First-principles data

Crystal & Space group & Case & Theory & Remark & Result \\
\hline
4H-SiC & #186 & Mo$_\text{C}$ defect, 4H polytype, C(h) site, neutral, Mo relaxed off-site into an interstitial-vacancy-like configuration, defect concentration 1×10²⁰ cm⁻³, directionally averaged & HSE06 (partly with r²SCAN force constants) + T-matrix and Boltzmann transport & the same calculation in r2SCAN missed its lab check; from a small supercell, whose images affect the defect strongly & κ$_{ph}$ at 300 K for a 20 nm phonon-boundary scattering length 21.1 W m⁻¹ K⁻¹; κ$_{ph}$ at 300 K for a 100 nm phonon-boundary scattering length 38.1 W m⁻¹ K⁻¹; κ$_{ph}$ at 300 K for a 1000 nm phonon-boundary scattering length 62.1 W m⁻¹ K⁻¹ \\
wurtzite AlN & - & Ta$_\text{Al}$ defect, charge state 0, 2 unpaired spins, isotropic average & HSE06 (partly with r²SCAN force constants) + T-matrix and Boltzmann transport & the same calculation in r2SCAN missed its lab check; leaves out scattering by the defect's spin or reorientation & lattice thermal conductivity κ$_L$ (300 K, 1e17 defects/cm³) 336 W m⁻¹ K⁻¹; lattice thermal conductivity (LTC) with 1 × 10^18 defects/cm^3 at T = 300 K 312 W m⁻¹ K⁻¹; lattice thermal conductivity κ$_l$ (300 K, 1e19 defects/cm³) 235 W m⁻¹ K⁻¹; phononic thermal conductivity at 300 K with 1 × 10²⁰ defects per cubic centimeter 105 W m⁻¹ K⁻¹; κ$_L$ at 300 K with 1 × 10²¹ defects/cm³ 27.1 W m⁻¹ K⁻¹ \\
C & Fd-3m & interstitial B, charge +1, no free-carrier scattering, 1e20 defects/cm³ & HSE06 (partly with r²SCAN force constants) + T-matrix and Boltzmann transport & the same calculation in r2SCAN missed its lab check on dopants that give free carriers; from a small supercell, whose images affect the defect strongly & κ$_{ph}$ at 300 K for a 20 nm phonon-boundary scattering length 61.1 W m⁻¹ K⁻¹; κ$_{ph}$ at 300 K for a 100 nm phonon-boundary scattering length 154 W m⁻¹ K⁻¹; κ$_{ph}$ at 300 K for a 1000 nm phonon-boundary scattering length 271 W m⁻¹ K⁻¹ \\
zincblende AlP & #216 & As$_\text{Al}$ defect, net charge +2 per defect, number density 1 x 10^20/cm^3, scattering by free charge carriers excluded & PBEsol (partly with r²SCAN force constants) + T-matrix and Boltzmann transport & the same calculation in r2SCAN missed its lab check on dopants that give free carriers; the defect's scattering is probably a little low & LTC at 300 K with the defect modelled solely by changes in interatomic force constants 66.7 W m⁻¹ K⁻¹ \\
β-Ga$_2$O$_3$ & #12 & Be$_\text{Ga}$ defect, tetrahedral Ga site, q = -1, free-carrier scattering neglected, defect concentration 1 × 10²⁰ cm⁻³, lattice parameters b < c < a & HSE06 (partly with r²SCAN force constants) + T-matrix and Boltzmann transport & the same calculation in r2SCAN missed its lab check on dopants that give free carriers; the defect's scattering is probably a little low; the change in the bonds probably reaches beyond the atoms calculated & a-axis phonon thermal conductivity at 300 K 11.6 W m⁻¹ K⁻¹; lattice thermal conductivity along the b axis at 300 K 18.0 W m⁻¹ K⁻¹; lattice thermal conductivity κ$_L$ along c* at 300 K 15.5 W m⁻¹ K⁻¹ \\
zincblende InP & - & Sn$_\text{In}$ defect, net charge +1 per defect, number density 1 x 10^20/cm^3, scattering by free charge carriers excluded & HSE06 (partly with r²SCAN force constants) + T-matrix and Boltzmann transport & the same calculation in r2SCAN missed its lab check on dopants that give free carriers; the defect's scattering is probably a little low & κ$_{ph}$ at 300 K for a 20 nm phonon-boundary scattering length 4.79 W m⁻¹ K⁻¹; κ$_{ph}$ at 300 K for a 100 nm phonon-boundary scattering length 13.0 W m⁻¹ K⁻¹; κ$_{ph}$ at 300 K for a 1000 nm phonon-boundary scattering length 33.6 W m⁻¹ K⁻¹ \\
rhombohedral ZnInGaO$_4$ & #160 & Pt$_\text{Zn}$ defect, ordered approximant, 1e20 defects/cc, each with charge +2 and 2 unpaired e⁻, excl. free-carrier scattering, directional avg. & r²SCAN + T-matrix and Boltzmann transport & this method missed its lab check on dopants that give free carriers; leaves out scattering by the defect's spin or reorientation; the real, disordered material conducts heat much less well & lattice thermal conductivity κ$_L$ at 300 K in the mass-only approximation for defect scattering 18.9 W m⁻¹ K⁻¹ \\
α-Al$_2$O$_3$ & #167 & C$_\text{i}$ defect, direction-averaged, defect charge +4, carrier-phonon scattering not included & PBEsol (partly with r²SCAN force constants) + T-matrix and Boltzmann transport & the same calculation in r2SCAN missed its lab check on dopants that give free carriers; the defect's scattering is probably a little low & lattice thermal conductivity κ$_L$ (300 K, 1e17 defects/cm³) 36.4 W m⁻¹ K⁻¹; lattice thermal conductivity (LTC) with 1 × 10^18 defects/cm^3 at T = 300 K 36.3 W m⁻¹ K⁻¹; lattice thermal conductivity κ$_l$ (300 K, 1e19 defects/cm³) 34.9 W m⁻¹ K⁻¹; phononic thermal conductivity at 300 K with 1 × 10²⁰ defects per cubic centimeter 27.4 W m⁻¹ K⁻¹; κ$_L$ at 300 K with 1 × 10²¹ defects/cm³ 15.0 W m⁻¹ K⁻¹ \\